[HSE] CoB in No. 62 (remark: without LO-TO splitting): ω_max(Γ) = 729 cm⁻¹
[vdW-DF-C09] Ba4Cu in No. 221 (remark: without LO-TO splitting): ω_max(Γ) = 147 cm⁻¹
[HSE] HfRuIrSi2 in I-4m2 (remark: without LO-TO splitting): ω_max(Γ) = 559 cm⁻¹
[rigid-ion Morse (force field)] LiScSn2O6 in R3, -2.4% uniaxial strain along [0001] (remark: without LO-TO splitting): ω_max(Γ) = 808 cm⁻¹